DFT results

Within rev-vdW-DF2, the reaction SiH3OCH3* → SiH2OCH3* + H* on Si-terminated NbSi2(10-12) (remark: this method missed its lab check) is found to have an activation barrier from the adsorbed reactant of 0.03 eV and an energy of the transition state relative to the gas-phase reactant of -1.16 eV.
Within r2SCAN+rVV10//rev-vdW-DF2, the bond scission of adsorbed CHNH2 that gives CNH2* and H* on molybdenum (110) (remark: the same calculation in rev-vdW-DF2 missed its lab check) is found to have an activation barrier from the adsorbed reactant of 0.35 eV.